Computed values

a-InGaZnO (In:Ga:Zn = 1:3:2), Ga atom (bonded to 4 O; 3.77 Å from the defect) at an O vacancy holding one H (charge +1; as H on metal; the missing O was bonded to 1 In and 2 Ga; nearest metals Ga at 1.9 Å, Ga at 1.9 Å, In at 2.7 Å, Zn at 3.4 Å and In at 3.5 Å) / HSE06 on r2SCAN geometries (remark: such values missed their lab check; a learned potential made the glass) / ⁷¹Ga NMR quadrupolar coupling parameter C_Q 14.7 MHz
anatase-structured TiO₂–SnO₂ ordered as a (001) superlattice, alternating 3 and 1 cation planes, zero stress / r2SCAN+rVV10 (remark: not checked against measurements) / energy relative to 0.75 anatase TiO2 + 0.25 rutile SnO2 141.3 meV per formula unit
cubic In₂O₃ (space group Ia-3) in which Cl replaces 2.08% of the O atoms (9.5×10²⁰ cm⁻³), periodically repeated neutral dopants, lattice constants fixed at the undoped r2SCAN values, no SOC / LAK on r2SCAN geometries (remark: not checked against measurements) / Fermi level position above the conduction band edge of the undoped host in the rigid-band approximation (RBA) at the same electron count 1.172 eV / Fermi-level density of states N(EF) for the same number of electrons in rigid host bands 1.6e+21 per eV per cm³
unsupported (111) nanosheet comprising 10 cationic layers of orthorhombic Pca21-ZrO₂, polarization along c, 1 F⁻ adsorbed on the positive surface and 1 O replaced by F on the negative surface per 46 Å² cell / r2SCAN+rVV10 (remark: not checked against measurements) / mean QTAIM charge of the cations in cation plane 7 from the surface at the positive end of the polarization 2.68 e / mean QTAIM charge of the cations in cation plane 8 from the surface at the positive end of the polarization 2.68 e / mean QTAIM charge of the cations in cation plane 9 from the surface at the positive end of the polarization 2.68 e / mean QTAIM charge of the cations in cation plane 10 from the surface at the positive end of the polarization 2.66 e
gaseous Cu(CO)2⁺, singlet, cation of: dicarbonylcopper / ωB97X-D3(BJ) / centre-to-ligand Cu–C distance 1.935 Å / C–Cu–C valence angle 180 degrees
Zn/Ta-substituted TiO₂ with the α-PbO₂ crystal structure (1 Ti-site Zn and 2 Ti-site Ta per 8 f.u.), lowest-energy config. found, stress σ = 0 / DFT-LDA (remark: the same calculation in r2SCAN+rVV10 missed its lab check; these methods wrongly put other TiO2 phases below rutile; the α-PbO2-type cell's phonons weren't tested) / energy with the rutile phase taken as zero -30.0 meV per formula unit
an isolated pair of neutral H and Xe atoms, lowest electronic state found, relative to the separate atoms / scalar-relativistic r2SCAN (remark: not checked against measurements) / potential energy of interaction with the atoms 0.05 Å apart 10036.1 eV / potential energy of interaction with the atoms 0.07 Å apart 6263.5 eV / potential energy of interaction with the atoms 0.1 Å apart 3635.7 eV / potential energy of interaction with the atoms 0.125 Å apart 2520.3 eV / potential energy of interaction with the atoms 0.15 Å apart 1847.5 eV / potential energy of interaction with the atoms 0.2 Å apart 1110.1 eV
splitting of surface-bound SiIOC(CH₃)(CHC(CH₃)(O)) into acac* and SiI* on the Ni/Si-terminated (111) facet of NiSi, acac: acetylacetonate / optB88-vdW//rev-vdW-DF2 (remark: the same calculation in rev-vdW-DF2 missed its lab check; the barrier may be too low, as DFT didn't follow the whole path) / energy barrier for the surface reaction from the adsorbed initial state 0.56 eV
gas-phase reaction Zn(C2H5)F → Zn(C2H5) + F / rev-vdW-DF2//PBE0-D3(BJ) (remark: not checked against measurements) / ΔH_rxn at 298 K 541.5 kJ/mol
diamond-cubic Ge [Fd-3m], Si on Ge's site next to interstitial H, at the measured lattice, charge +1, C3v symmetry, local vibrational mode: the highest of 4, an asymmetric Si-H-Ge stretch / DFT (r2SCAN) / mode kinetic energy fraction on the defect H 0.99 / angle between ⟨111⟩ and the displacement of the defect H atom 0 degrees
CCHCCHCC adsorbate on Ru(101̄5) / r2SCAN+rVV10//rev-vdW-DF2 (remark: the same calculation in rev-vdW-DF2 missed its lab check) / formation energy referenced to gas-phase CH₄ and H₂ 6.68 eV
surface reaction CH₂CCH(ads) + O(ads) → CHCCH(ads) + OH(ads) on Mo(321) / optB88-vdW//rev-vdW-DF2 (remark: not checked against measurements) / ΔEr (each adsorbed species calculated separately) 0.39 eV
gaseous ReCl2, name: rhenium dichloride / ωB97M-V//ωB97X-D3(BJ) (remark: not checked against measurements) / vertical IP 9.49 eV / adiabatic ionization energy 8.88 eV / vertical electron affinity (VEA) 2.42 eV / adiabatic electron affinity (AEA) 2.44 eV / vertical electron detachment energy of the anion 2.46 eV
O-site Cl in amorphous In-Ga mixed oxide ([In]:[Ga] = 3:1), in place of an O atom that was bonded to Ga at 1.81 and 1.99 Å and In at 2.10 Å, Fermi level at the bottom of the conduction band, with 1/2 Cl₂ and 1/2 O₂ as references / DD-PBE0 (remark: a learned potential made the glass; not checked against measurements; one site in one model) / energy of formation for charge state +1 2.53 eV
rutile SnO₂(110) fluorinated to a coverage of 9.3 F atoms/nm², top Sn atom (originally bonded to 5 O and 1 F) carrying 1 Cl (the surface has 1 F fewer), in-plane supercell area: 1.29 nm2 / r2SCAN+rVV10 (remark: sensitive to the slab's thickness) / Sn Bader charge 2.50 e / distance the Sn atom is displaced outwards 0.05 Å / shortest surface bond of the Sn atom 2.10 Å / residual coordination number of the Sn atom to the surface 5
gas-phase reaction AuCl(CNMe) → AuCl + CNMe, CNMe: methyl isocyanide / PBE0-D3(BJ) (remark: this method missed its lab check) / bond dissociation enthalpy at 298 K 274.0 kJ/mol / reaction entropy at 298 K and 1 bar 154 J/(mol K)
elementary step Ni(acac)2* + H* → Ni(acac)* + acacH* over Ni(111), Hacac: acetylacetone (enol), acac: acetylacetonate / harmonic transition-state theory on rev-vdW-DF2 (remark: this method missed its lab check on barriers; close to its periodic image, so may depend on the cell's size; the saddle is only one stage's, and another may be higher; DFT didn't follow the whole path) / log10 k_fwd (s⁻¹ per site, unit coverages) at 200 °C 0.7 / log10 k_fwd (s⁻¹ per site, unit coverages) at 300 °C 3.1 / log10 k_fwd (s⁻¹ per site, unit coverages) at 400 °C 4.9 / log10 kb (s⁻¹ per site, unit coverages) at 300 °C 8.8
4H-SiC [P6₃mc, no. 186], V(C)-Ge(Si), 4H polytype, charge -1, spin 1/2, on the hexagonal site of C and the hexagonal site of Si, about C1 symmetry, nucleus: C with 4 Si at 1.88 to 1.91 Å, 1.91 Å from the atom with the most spin / r2SCAN on HSE06 geometries / net unpaired spin inside the atomic Voronoi polyhedron 0.058 electrons
single Sb atom on freestanding graphene containing a V6 pore (one missing hexagon) / r2SCAN+rVV10 (remark: this method missed its lab check; the saddle is unconfirmed) / relative energy of the permeation transition state (reference: isolated atom) -5.67 eV / E_f of the penetration transition state (μ_Sb = bulk Sb) -2.88 eV / energy at the top of the pass-through path measured from the adatom state on the pristine monolayer -5.50 eV
Cu₂O(100) model of the Cu native oxide, with 5.6 bridging OH sites per nm², reaction Ru(tmm)(CO)3 → Ru(tmm)(CO)2* + CO (Ru(tmm)(CO)3 = tricarbonyl(trimethylenemethane)ruthenium) at a full inhibitor layer of acetylacetone (enol) (bound by Hacac + OH* → C5H7O2* + H2O; 2.8 per nm²), less one molecule per cell,, 1.43 nm² periodic slab model / optB88-vdW//r2SCAN+rVV10 (remark: not checked against measurements; from a constrained structure, not a true saddle) / TS energy relative to separated reactants 0.93 eV / activation energy from the adsorbed state 1.74 eV / ΔETS, inhibited minus uninhibited surface, each at its best site 0.27 eV
decomposition of W(CO)₆(g) into W(s) and 6 CO(g) / ωB97M-V with measured sublimation enthalpies (remark: this method missed its lab check) / heat of reaction at 298 K (ΔH) 2.24 eV
hydrogenated amorphous SiC with 42 atomic percent hydrogen (simulated as Si₄₀C₄₄H₆₀), one H2 molecule, guest in the most stable position of one cell, its centre 2.37 Å from the nearest atom of the empty glass, nearest guest–host pair H–H at 2.32 Å / r2SCAN on r2SCAN+rVV10 geometries (remark: not checked against measurements; the glass is a bond-switching model) / solution energy (relative to the free gas, negative if bound) -0.02 eV
(101̄1) twin interface in TaN (WC type) / DFT (r2SCAN) / maximum interstitial hole radius (hole center to nearest nucleus) 2.07 Å
one Li atom on free-standing graphene with a divacancy whose 4 rim atoms are replaced by O / r2SCAN+rVV10 (remark: not checked against measurements; the atom falls into the opening, which then holds it; leaving the opening costs more) / through-plane migration barrier across the sheet from the landing site 0.00 eV
wurtzite CdS [P6₃mc, no. 186], Hᵢ defect, Δμi = 0 for all elements, relative to the elemental phases / rev-vdW-DF2 with HSE06 band edges (remark: not checked against measurements) / defect formation energy at mid-gap 0.59 eV / thermodynamically stable charge state at EF = E_VBM + Eg/2 1 e
aqueous reaction HF + H16GeSi9 (SMILES [SiH2]1[SiH]2[SiH2][SiH]3[SiH2][SiH]1[SiH2][GeH]([SiH2]2)[SiH2]3) → H17FGeSi9 (SMILES [F][GeH]1[SiH2][SiH]2[SiH2][SiH]([SiH3])[SiH2][SiH]([SiH2]2)[SiH2]1), 1 molar in pure water, molecules treated as undissociated, explicit solvent omitted / PBE0-D3(BJ)/SMD//B3LYP-D4 (remark: checked against only a few measurements; the continuum hydrates HF too weakly) / ΔG at 25 °C 24.4 kJ/mol
H-adsorbed InP(110) (θ = 10.9 H/nm², initially adsorbate-free surface), reaction 1/2 H2(g) → H(surface), in-plane supercell area: 1.47 nm2 / HSE06//r2SCAN+rVV10 (remark: r2SCAN+rVV10 missed its lab check on metals; a rebuilt layer, which a real surface needn't reach) / mean energy change of the reaction on going from zero to this coverage -0.08 eV / average reaction energy from 8.2 per nm² to this coverage 0.36 eV
Lu-doped wurtzite GaN with Lu on 16.7% of cation sites, (0001)-oriented film at -1% epitaxial strain, biaxial, one Ga₄₀Lu₈N₄₈ special quasirandom structure, uniform switching through the hexagonal layered (h-BN-type) phase / DFT (r2SCAN) (remark: not checked against measurements) / polarization switching barrier 496.8 meV per formula unit / energy offset of the reversed-polarization state from the starting state, without dopant migration 1.9 meV per formula unit / c-axis spontaneous polarization, half the polarization change on switching 127.1 μC cm⁻²
O vacancy near the SiO₂/Al₀.₂₅Ga₀.₇₅N interface, polar faces of Al₀.₂₅Ga₀.₇₅N, 1.0 Å into the amorphous SiO2 from interface 1, the metal face, (0001), of Al0.25Ga0.75N against SiO2, total charge 0, reaction: the O vacancy + H2 → 2 H on its cations / RPBE (remark: one path at one site in one model; not checked against measurements) / energy of the transition state relative to the final state 1.24 eV
zinc-blende InAs, Te(As) defect, defects of charge +1 at 1×10²⁰ cm⁻³, 300 K, single-mode relaxation time approximation, no scattering by free electrons or holes / r2SCAN + T-matrix and Boltzmann transport (remark: this method missed its lab check on dopants that give free carriers; the defect's scattering is probably a little low; the host's gap nearly or wholly closes in this functional) / phonon frequency at 50% thermal conductivity accumulation 0.97 THz / phonon mean-free-path threshold below which 50% of heat conduction occurs 360 nm
211 MAX phase V₂AlC / RPBE (remark: not checked against measurements) / e-ph coupling constant 0.277 / transport electron-phonon coupling constant λtr along a 0.303 / transport EPC constant λtr (c axis) 0.277 / ωln (log-averaged phonon frequency) 33.2 meV
alpha-quartz SiO₂ [P3₂21, no. 154], Cuᵢ-C(O), charge -1, atom: O with 1 Si at 1.57 Å and 1 Cu at 1.79 Å, 1.8 Å from the defect / PBEsol ΔSCF on r2SCAN geometries (remark: such values missed their lab check) / O 1s core-level binding energy shift from the defect-free crystal -2.85 eV